Computed values

Crystal  Space group  Theory  Result
tetragonal Ti₂TaAg  P4/mmm, tetragonal  r²SCAN  absolute value of the nuclear quadrupole coupling constant of tantalum 248 MHz; max. NQR freq. (Ta) 53.1 MHz; EFG tensor eigenvalue Vzz for Ag -5.67 ×10²¹ V/m²; EFG asymmetry (Ag) 0.00
tetragonal Sr₂Cu₄BiAs₃  P4̄m2, tetragonal  r²SCAN  absolute value of the nuclear quadrupole coupling constant of bismuth 745 MHz; max. NQR freq. (Bi) 124 MHz
orthorhombic CaInGa₃  Pmn2₁, orthorhombic  r²SCAN  absolute value of the nuclear quadrupole coupling constant of indium 116 MHz; max. NQR freq. (In) 18.4 MHz
hexagonal Ni₂ZrSi  P6₃/mmc, hexagonal  r²SCAN  absolute value of the nuclear quadrupole coupling constant of zirconium 20.8 MHz; max. NQR freq. (Zr) 6.24 MHz; EFG tensor eigenvalue Vzz for Si 4.03 ×10²¹ V/m²; EFG asymmetry (Si) 0.00
RbZn4SbO7  P63mc  r²SCAN  absolute value of the nuclear quadrupole coupling constant of antimony 8.31 MHz; max. NQR freq. (Sb) 2.49 MHz
tetragonal Cs₂LiAuCl₆  I4/mmm, tetragonal  r2SCAN+rVV10  absolute value of the nuclear quadrupole coupling constant of lithium 0.317 MHz; max. NQR freq. (Li) 0.159 MHz
rhombohedral Ba₂LaNbO₆  R3̄, rhombohedral  r²SCAN  absolute value of the nuclear quadrupole coupling constant of lanthanum 36.2 MHz; max. NQR freq. (La) 7.76 MHz; EFG tensor eigenvalue Vzz for Nb 0.63 ×10²¹ V/m²; EFG asymmetry (Nb) 0.00; absolute value of the nuclear quadrupole coupling constant of niobium 4.86 MHz; max. NQR freq. (Nb) 0.809 MHz
struvite-type RbMgAsO₄·6H₂O  -  r2SCAN+rVV10  absolute value of the nuclear quadrupole coupling constant of magnesium 3.41 MHz; max. NQR freq. (Mg) 1.01 MHz; EFG tensor eigenvalue Vzz for As 1.70 ×10²¹ V/m²; EFG asymmetry (As) 0.96; absolute value of the nuclear quadrupole coupling constant of arsenic 12.8 MHz; max. NQR freq. (As) 7.31 MHz
orthorhombic Ba₅Sr₂Zn  Pbam, orthorhombic  r²SCAN  absolute value of the nuclear quadrupole coupling constant of zinc 3.83 MHz; max. NQR freq. (Zn) 1.15 MHz
monoclinic PdAlTe₄  C2/m, monoclinic  r2SCAN+rVV10  absolute value of the nuclear quadrupole coupling constant of aluminum 2.24 MHz; max. NQR freq. (Al) 0.635 MHz
Zn4As2P  Fd-3m  r²SCAN  absolute value of the nuclear quadrupole coupling constant of arsenic 59.6 MHz; max. NQR freq. (As) 29.8 MHz; EFG tensor eigenvalue Vzz for P 0.00 ×10²¹ V/m²
orthorhombic BaGeS₂  Pmc2₁, orthorhombic  r2SCAN+rVV10  absolute value of the nuclear quadrupole coupling constant of germanium 79.0 MHz; max. NQR freq. (Ge) 13.2 MHz
hexagonal VMnP  P6̄2m, hexagonal  r²SCAN  absolute value of the nuclear quadrupole coupling constant of manganese 7.30 MHz; max. NQR freq. (Mn) 2.14 MHz
hexagonal Ca₃N  P6₃/mcm, hexagonal  r2SCAN+rVV10  absolute value of the nuclear quadrupole coupling constant of nitrogen 1.30 MHz; max. NQR freq. (N) 0.972 MHz
orthorhombic VOF₃  Pca2₁, orthorhombic  r2SCAN+rVV10  absolute value of the nuclear quadrupole coupling constant of oxygen 2.58 MHz; max. NQR freq. (O) 0.718 MHz
tetragonal VRuIr₆  P4/mmm, tetragonal  r²SCAN  absolute value of the nuclear quadrupole coupling constant of ruthenium 21.4 MHz; max. NQR freq. (Ru) 6.42 MHz